Formula  Space group  Functional  Result
Pd2InGe  P2_1/m  r2SCAN  colour CIELAB (L*) 80; colour CIELAB (a*) 1; colour CIELAB (b*) 1; colour CIELAB (C*) 2
Fr3Mn2Br7  I4/mmm  r2SCAN+U+rVV10  mean electron mass 0.39 electron masses